Simulation summary

* karrooite (MgTi₂O₅) (space group Cmcm), +1.8% shear strain between [010] and [100]: GFN1-xTB (tight binding) m_h* (harmonic average over directions) 0.766 m0, strain energy E_s 0.647 meV per atom, shear component of the stress tensor 1.157 GPa
* B20 CoGe, -2.4% biaxial strain in the (001) plane: r2SCAN ρ_calc 9.319 g/cc, mean distance to the closest neighbouring atom 2.336 angstrom, smallest first-neighbour distance of germanium 2.336 angstrom, longest Ge–X distance (X = first-shell neighbor) 2.847 angstrom, ε_zz (z normal to the (001) plane) 2.550 % [experimental value: unstrained CoGe (Ni3Sn4 type, C2/m): density 8.24 g/cm³ (pycnometric)]
* Al₆N₅P (space group R3): PET-OMAD-S (machine-learned potential) E_form -1.18 eV per atom
* CsMg2Cu2As3 (space group Pmmm), at 0.5 GPa: r2SCAN lattice constant a 3.934 angstrom, unit cell dimension b 4.341 angstrom, c-axis length 10.84 angstrom, ρ_calc 4.786 g/cc, mean distance to the closest neighbouring atom 2.678 angstrom, smallest first-neighbour distance of magnesium 2.552 angstrom